Simulation summary

Formula  Symmetry  Case  Method  Remark  κL reduction at 300 K [%]  Additional thermal resistivity at 300 K [m K/kW]
3C-SiC  F-43m  Nb on C's site, charge +1, Nb relaxed off the site, no free-carrier scattering, 1e20 defects/cm³  PBEsol (partly with r2SCAN force constants) + T-matrix and Boltzmann transport  the same calculation in r2SCAN missed its lab check on dopants that give free carriers; the defect's scattering is probably a little low; may not be converged in the phonon mesh; from a small supercell, whose images affect the defect strongly  70  4.7